Computed values

Q: What does HSE06 hybrid DFT give for CsLi₄BaSrLaAl₁₂N₁₆ [I-4, tetragonal]?
A: The calculated minimum direct band gap is 3.82 eV.

Task: estimate the HSE06 hybrid DFT result for PbSnP₄N₈ [R3m, rhombohedral].
Answer: calculated minimum direct band gap 3.78 eV and calculated SOC-corrected band gap 3.47 eV

Q: What does HSE06+D3 give for Rb₂AsSe₂ [C2/m, monoclinic]?
A: The calculated minimum direct band gap is 2.05 eV and the theoretical density is 4.06 g/cm^3.

Task: estimate the HSE06 hybrid DFT result for Li2AgMg2In3S8 [P-4].
Answer: calculated minimum direct band gap 2.76 eV and calculated SOC-corrected band gap 2.76 eV